{"formula": "low-density amorphous InGaZnO4 (5.53 g/cm³)", "case": "O atom (bonded to 1 Ga and 3 Zn; 3.87 Å from the defect) at an O vacancy holding two H (charge 0; as two H on metals; the missing O was bonded to 4 In; nearest metals In at 2.1 Å, In at 2.3 Å, In at 2.3 Å, In at 2.5 Å and Zn at 3.5 Å)", "xc": "r2SCAN", "remark": "not checked against measurements; a learned potential made the glass; the structure isn't a minimum in HSE06; with the core hole its sign may differ", "ΔEB(O 1s, initial state) with respect to the pristine-film O average [eV]": 0.05, "initial-state chemical shift of the O 1s XPS binding energy from the same atom's defect-free value [eV]": -0.14}
{"formula": "fluorine-passivated α-Al2O3(0001) with 15.3 fluorine atoms per nm²", "case": "reaction AlCl2* + F* + HCl(g) → AlCl3* + HF(g) at a top Al atom (originally bonded to 3 O and 3 F), surface unit cell of 1.37 nm²", "xc": "RPBE//r2SCAN+rVV10", "remark": "not checked against measurements; a state may be metastable", "reaction energy ΔE for taking up the ligand [eV]": 1.59}
{"formula": "Mg3 supported on H-capped Si(111), with a single H atom per top-layer Si atom", "case": "energetically preferred 3D or upright adsorption geometry", "xc": "r2SCAN+rVV10", "remark": "the heaped form may be barely stable, or a saddle", "shortest Mg-Mg distance in the cluster [Å]": 3.19, "closest contact with a surface H atom [Å]": 2.98, "net Bader charge of the cluster [e]": 0.18, "net spin magnetisation of the cluster by Hirshfeld partitioning [μ_B]": 0.0, "E_adh (vs. isolated cluster at its as-adsorbed geometry, positive if bound) [eV]": 0.25}
{"formula": "splitting of chemisorbed SiCl3I into adsorbed SiCl3 and an iodine adatom on Si-terminated NbSi2(10-12)", "xc": "harmonic transition-state theory on RPBE//rev-vdW-DF2", "log10 kb (s⁻¹ per site, unit coverages) at 300 °C": 1.4, "base-10 logarithm of the reactive sticking coefficient at 300 °C": -9.7}
{"formula": "bare W(110)", "case": "surface W atom (bonded to 10 W, and to O of the adsorbate; 0.1 Å above the adsorbate-free surface's top heavy atom; one of 2 alike) beside intact adsorbed tricarbonyl(2,3-dimethylbutadiene)ruthenium, coverage 0.88 per nm²", "xc": "r2SCAN ΔSCF on r2SCAN+rVV10 geometries", "remark": "its lab check passed, but had no case like this; at best metastable, as a reacted form is lower", "Fermi-referenced W 4f7/2 XPS binding energy calibrated to a single measured peak [eV]": 31.35, "EB(W 4f7/2) − EB(substrate W 4f7/2) [eV]": -0.04, "W 4f7/2 XPS shift due to initial-state effects, measured from the substrate's own peak [eV]": 0.14, "final-state contribution to the W 4f7/2 core-level shift relative to the substrate peak [eV]": -0.18}
{"formula": "am-HfO2 with a surface OH concentration of 6.7 per nm²", "case": "O atom (bonded to H and C, and to Hf of the surface; donating an H bond to O) of intact adsorbed hexafluoroacetylacetone (enol), surface coverage 0.84 nm⁻²", "xc": "PBEsol ΔSCF on r2SCAN+rVV10 geometries", "remark": "its lab check passed, but had no case like this; one small patch, and a learned potential made the glass; at best metastable, as a reacted form is lower; a bond of the surface opens", "O 1s XPS peak position on a binding-energy scale zeroed at the adsorbate-free surface's vacuum level and calibrated with one measured line [eV]": 538.05, "EB(O 1s) − EB(substrate O 1s) [eV]": 3.54}
{"formula": "splitting of chemisorbed AlH(CH3)F into adsorbed AlH(CH3) and a fluorine adatom on Al-terminated RuAl(100)", "xc": "optB88-vdW//rev-vdW-DF2", "remark": "the same calculation in rev-vdW-DF2 missed its lab check", "forward barrier Ea,fwd, referenced to the adsorbed reactant [eV]": 1.02, "ETS − E(gas-phase reactant) [eV]": -1.35}
{"formula": "gas-phase dissociative ionization e⁻ + iPr → CH3CH⁺ (rearranged) + CH3 + 2 e⁻", "case": "parent molecule: isopropyl radical", "xc": "CCSD(T)//ωB97X-D3(BJ)", "remark": "not checked against measurements", "thermodynamic threshold (T = 0 K) [eV]": 11.55}
{"formula": "zinc blende Si0.5Ge0.5", "case": "Ge-site vacancy, an ordered alloy, charge -1, spin 1/2, about Cs symmetry, nucleus: Ge with 4 Si at 2.40 to 2.46 Å, 2.46 Å from the atom with the most spin", "xc": "PBEsol on HSE06 geometries", "remark": "a lower, rearranged state exists; the state is in doubt; the ground state is unsure; the isotropic part lacks core polarization", "a_iso(⁷³Ge) [MHz]": -15.8, "⁷³Ge axial hyperfine parameter b (defined by A∥ = a + 2b) [MHz]": -2.32}
{"formula": "shorted parallel-plate capacitor made of (0001)-oriented WZ Al0.67Sc0.33N and (111)-oriented, titanium-terminated TiC electrodes", "case": "single-domain film of 8 cation layers, zigzag-chain ordering of the minority cation, abrupt interfaces, rocksalt TiC coherently strained to the film", "xc": "PBEsol in Quantum ESPRESSO on r2SCAN+rVV10 geometries", "remark": "the same calculation in HSE06 missed its lab check; the electrode is strained by up to 7.1%; a band edge is near the Fermi level in r2SCAN+rVV10, so carriers may spill into the film", "electron SBH at the interface on the tail side of the polarization vector [eV]": 0.49, "Φn (P pointing toward the interface) [eV]": 0.12, "depth of the valence-band maximum below the electrode Fermi level (P away from the interface) [eV]": 2.25, "hole SBH at the interface on the head side of the polarization vector [eV]": 2.62}
{"formula": "Au7Rb3", "sg": "No. 65", "case": "r2SCAN-optimized geometry with lattice parameters a < c < b", "xc": "r2SCAN + Boltzmann transport with a constant relaxation time", "remark": "this method missed its lab check on Hall coefficients for a constant mean free path; a component's sign depends on the scattering that is assumed; so anisotropic that a polycrystal's value can lie far from the mean", "ordinary Hall coefficient for B ∥ a and ωcτ ≪ 1 at 295 K (RH < 0 for electrons) [×10⁻¹⁰ m³/C]": -1.30, "ordinary Hall coefficient R0 at 295 K in a weak field parallel to b (negative for electron-like carriers) [×10⁻¹⁰ m³/C]": 0.659, "ordinary weak-field Hall coefficient at 295 K with the field along the c axis (negative for electron-like carriers) [×10⁻¹⁰ m³/C]": 8.29, "ordinary Hall coefficient R0 in the weak-field limit at 295 K, averaged over directions (negative for electron-like carriers) [×10⁻¹⁰ m³/C]": 2.55}
{"formula": "TiO2 in the anatase structure with 1 O vacancy accompanying 2 O-site N per 8 formula units", "case": "space group C2/m, lowest-energy configuration sampled, fully relaxed at zero pressure, a ≤ b in the parent anatase frame, single domain, strain held fixed, 0 K", "xc": "r2SCAN+rVV10 with PBEsol's Born charges and ε∞", "remark": "this method missed its lab check", "isotropic average of the static dielectric tensor": 38.9, "static relative permittivity along the a axis": 33.0, "static dielectric tensor component εbb": 61.2, "c-axis static κ": 22.6}
{"formula": "the aqueous equilibrium [Ti(H3SiO4)(OH)(H2O)4]²⁺ + H4SiO4 ⇌ [Ti(H3SiO4)2(H2O)4]²⁺ + H2O", "case": "ligand, in any protonation state: silicate", "xc": "LC-ωPBE-D3(BJ)/SMD//B3LYP-D4 with no outer waters", "remark": "not checked against measurements, and ωB97M-V/SMD's mean absolute error on binding constants is 8.1 log units", "base-10 logarithm of the equilibrium constant at 25 °C": 0.2}
{"formula": "[As(C3H2O4)(OH)4]⁻(aq)", "case": "trigonal bipyramidal, singlet, ligand bound by 1 carboxyl O; ligand, in any protonation state: malonate", "xc": "ωB97M-V/SMD//B3LYP-D4 with no outer waters", "E_HOMO [eV]": -9.825, "LUMO energy level (E_LUMO, potentially a diffuse state) [eV]": 0.600, "solvation free energy (continuum model) [kJ/mol]": -294.4, "dipole moment about the center of mass [D]": 15.17}
{"formula": "H_i in a-Ga-Zn-O (Ga:Zn = 1:2)", "case": "charge -1, hydroxyl O bonded to Ga at 1.99 Å and Zn at 2.01 and 2.08 Å, next O at 1.46 Å from H", "xc": "r2SCAN", "remark": "a learned potential made the glass; this method's wavenumbers just missed their lab check", "harmonic vibrational frequency of the O-H stretch [cm-1]": 2422, "d(O–H) [Å]": 1.033, "net atomic charge of H from Bader analysis [e]": 0.64}
{"formula": "magnesium- and silicon-codoped wurtzite AlN, with 16.7% and 16.7% of cation sites occupied, respectively", "case": "(0001) thin film under +2% biaxial strain, one quasirandom Al32Mg8Si8N48 supercell", "xc": "r2SCAN", "remark": "not checked against measurements", "ε⊥(0) relative to c at fixed strain": 8.58, "ε33^S (static)": 9.77}
{"formula": "clean GaN(10-10)", "case": "C atom (in CH3; bonded to 3 H, and to Ga of the surface) of reacted SiMe3(NMe2) (split into C4H12NSi (on Ga and N) and CH3 (on Ga)), surface coverage 1.01 nm⁻²", "xc": "r2SCAN ΔSCF on r2SCAN+rVV10 geometries", "remark": "its lab check passed, but had no case like this; other products may be lower", "C 1s XPS peak position on a binding-energy scale zeroed at the adsorbate-free surface's vacuum level and calibrated with one measured line [eV]": 288.60}
{"formula": "amorphous In-Ga-Zn oxide (In:Ga:Zn = 3:1:2)", "case": "hydroxyl's O at an O vacancy holding two H (charge +2)", "xc": "HSE06 ΔSCF on r2SCAN geometries", "remark": "a learned potential made the glass; without the cell's charged background, about 0.2 eV higher per unit of positive charge; some sites include a lasting rearrangement of the glass", "mean O 1s binding energy of 5 sites minus that of all O atoms in the defect-free film [eV]": 1.44, "lowest O 1s core-level shift among 5 sites, relative to the mean O 1s binding energy of the defect-free film [eV]": 1.20, "XPS binding-energy shift of O 1s from the oxygen average in the defect-free film (highest value among 5 sites) [eV]": 2.17}
{"formula": "4H-SiC", "sg": "P63mc", "case": "Se on C's site, on the hexagonal site of C, net spin 1 μB at charge +1 and 0 μB at charge 0", "xc": "HISS", "remark": "this method missed its lab check", "charge-state transition level (+1/0) referenced to the VBM [eV]": 3.17, "charge-state transition level (+1/0) under the CBM [eV]": 0.51}
{"formula": "aqueous [Co(C2H4NO2)2(H2O)2]", "case": "octahedral, quartet, ligand bound by 2 amine N and 2 carboxyl O; ligand, in any protonation state: glycinate", "xc": "ωB97M-V/SMD//B3LYP-D4 with no outer waters", "Co–O(carboxyl) Wiberg bond index": 0.18, "ligand amine N–Co Wiberg bond order": 0.20, "Wiberg bond index (WBI) of the Co–water bond": 0.13}
{"formula": "gaseous Ni(Me-amd)2", "case": "Me-amd: N,N'-dimethylacetamidinate", "xc": "ωB97M(2)//PBE0-D3(BJ)", "energy of the triplet relative to the singlet [kJ/mol]": 82.0}
{"formula": "F_i in a-In-Ga-O (In:Ga = 1:1)", "case": "site where it relaxes to a fluoride ion in charge state -1, F coordinated to two In atoms at 2.26 and 2.30 Å, EF at the CBM, relative to ½F2", "xc": "HSE06 (relaxed in HSE06)", "remark": "a learned potential made the glass; not checked against measurements; one site in one model", "energy required to form the defect in charge state -1 [eV]": -2.92}
{"formula": "amorphous silicon nitride with 20 at.% incorporated H (SiN:H, simulated as Si44N62H26)", "case": "one CH4 molecule", "xc": "rev-vdW-DF2 on r2SCAN+rVV10 geometries", "remark": "not checked against measurements; the glass is a bond-switching model", "insertion energy at the most favorable site (from the gas phase, negative when bound, median across 5 cells) [eV]": 0.39}
{"formula": "Cu–Ba pair (neutral atoms, isolated)", "case": "energy: CM frame, scattering: classical, potential: repulsive part, state: lowest found", "xc": "scalar-relativistic CCSD(T)", "remark": "not checked against measurements; less sure, as one determinant describes the pair poorly", "momentum-transfer cross section at 100 eV [Å²]": 4.39, "momentum-transfer cross section at 300 eV [Å²]": 2.81, "momentum-transfer cross section at 1000 eV [Å²]": 1.60, "momentum-transfer cross section at 3000 eV [Å²]": 0.847}